Computed values

r2SCAN+D3(BJ) run on Hf2TaS4Te2 (P3m1, No. 156), antimony replacing tantalum (SbTa), 1 in 4 finished: DOS within ~0.4 eV of E_F = 0.285 states/eV per atom
DFT-r2SCAN run on phi-AgIn2, gold replacing indium (AuIn), 1 in 16 finished: DOS within ~0.4 eV of E_F = 0.361 states/eV per atom
DFT-r2SCAN run on zinc cadmium tin telluride (ZnCdSn6Te8) (I4/mmm, No. 139) finished: DOS within ~0.4 eV of E_F = 0.178 states/eV per atom
DFT-HSE06 run on magnesium palladium antimonide (MgPd14Sb) (P4/mmm, No. 123), platinum replacing palladium (PtPd) (site 1 of 5), 1 in 28 finished: DOS within ~0.4 eV of E_F = 0.733 states/eV per atom
HSE12 run on Ag6ZnGa (P4/mmm) finished: DOS within ~0.4 eV of E_F = 0.231 states/eV per atom
optB86b-vdW run on intermetallic NiCu2Zn3 (P-3m1, No. 164), platinum replacing copper (PtCu) (site 3 of 3), 1 in 12 finished: DOS within ~0.4 eV of E_F = 0.356 states/eV per atom
DFT-PBEsol run on intermetallic Cr3Al4 (I4/mmm, No. 139), neutral chromium-site vacancy (VCr) (8-fold site), 35-atom cell finished: DOS within ~0.4 eV of E_F = 0.656 states/eV per atom, degree of spin polarisation around E_F = -1.25 %, net spin magnetization integrated over the cell = 7.166 μ_B, largest atomic spin magnetic moment = 1.713 μ_B
r2SCAN+SOC run on intermetallic ScPt4In3 (C2/m, No. 12) (remark: doubtful: the cells may differ in a second way, such as a distortion that only some of them made, so their differences needn't come from the stated change) finished: DOS within ~0.4 eV of E_F = 0.353 states/eV per atom
BEEF-vdW run on intermetallic Pd9CuIn2 (P4/mmm, No. 123), neutral palladium-site vacancy (VPd) (site 4 of 4), 24-atom cell finished: DOS within ~0.4 eV of E_F = 0.773 states/eV per atom
DFT-HSE06 run on Ti2PBi (P6_3/mmc, No. 194), tellurium replacing phosphorus (TeP), 1 in 8 finished: DOS within ~0.4 eV of E_F = 0.346 states/eV per atom
DFT-r2SCAN run on intermetallic V4Cr3Ga (P4/mmm, No. 123) finished: DOS within ~0.4 eV of E_F = 0.819 states/eV per atom
AM05 run on intermetallic CuFeCoSn2 (Pmma, No. 51) finished: DOS within ~0.4 eV of E_F = 0.886 states/eV per atom, degree of spin polarisation around E_F = -19.93 %, largest atomic spin magnetic moment = 1.370 μ_B
DFT-r2SCAN run on intermetallic MgLa4Cu (P4/mmm, No. 123) finished: DOS within ~0.4 eV of E_F = 1.242 states/eV per atom
rev-vdW-DF2 run on intermetallic Ta5Ru6Pt (C2/m, No. 12) finished: DOS within ~0.4 eV of E_F = 0.620 states/eV per atom
r2SCAN+SOC run on calcium palladium antimonide (Ca2Pd3Sb2) (C2/m, No. 12) finished: DOS within ~0.4 eV of E_F = 0.385 states/eV per atom
optB88-vdW run on SrCa2Pt9 (C2/m), Hf substituting for Ca, 1 in 6 finished: DOS within ~0.4 eV of E_F = 0.610 states/eV per atom